DFT results

We ran r²SCAN on orthorhombic ZrNbB3 (Cmcm, #63) and found that its plasma frequency is 4.12 eV, its rms Fermi velocity is 6.91 ×10⁵ m/s, its resistivity times mean free path is 21.2 ×10⁻¹⁶ Ω m², its lowest plasma frequency is 3.80 eV, its highest plasma frequency is 4.54 eV and its resistivity times mean free path along best axis is 17.6 ×10⁻¹⁶ Ω m².
We ran r²SCAN on orthorhombic TbNiAl2 (Cmcm, #63) and found that its plasma frequency is 3.92 eV, its rms Fermi velocity is 5.15 ×10⁵ m/s, its resistivity times mean free path is 17.5 ×10⁻¹⁶ Ω m², its lowest plasma frequency is 3.14 eV, its highest plasma frequency is 4.70 eV and its resistivity times mean free path along best axis is 12.2 ×10⁻¹⁶ Ω m².